First-principles data

Within PBE, Cd5 Mg1 O6 (Cm) is found to have a mean distance from the Cd site to its 4 nearest neighbours of 2.228 Å.